{"compound": "antiperovskite Ca3SnO", "space_group": "Pm-3m", "system": "C substituting for O, 1 in 8", "method": "LDA", "remark": "doubtful: the moment doesn't fit the electron count, so bands are partly filled on this k-mesh", "M_tot per cell [μ_B]": 1.21, "highest spin magnetic moment among all atomic sites [μ_B]": 0.179}